Computed values

amorphous indium gallium zinc oxide with an atomic ratio of In:Ga:Zn = 1:3:2, hydroxyl's O at an O vacancy holding two H (charge +2) by HSE06 on r2SCAN geometries (remark: such values missed their lab check; a learned potential made the glass; some sites include a lasting rearrangement of the glass) => mean absolute ¹⁷O NQCC (C_Q) of 6 oxygen sites 6.87 MHz, smallest absolute ¹⁷O NQCC (C_Q) of 6 oxygen sites 6.01 MHz, largest absolute ¹⁷O NQCC (C_Q) of 6 oxygen sites 7.89 MHz, spread (1 s.d.) in the absolute value of the nuclear quadrupole coupling constant C_Q of ¹⁷O among 6 sites 0.75 MHz
amorphous InGaZnO4 (cooled at 270 K/ps), O atom (of those within 4 Å) whose 1s level changes most at an O vacancy (charge +2) by DFT (r2SCAN) (remark: such values missed their lab check; a learned potential made the glass; some sites aren't minima in HSE06; some sites include a lasting rearrangement of the glass) => mean abs(C_Q) of ¹⁷O bonded to 1 In and 2 Ga (6 sites) 5.57 MHz, size of the quadrupole coupling C_Q of ¹⁷O (mean over the 5 sites where it's bonded to 1 In, 1 Ga and 2 Zn) 3.04 MHz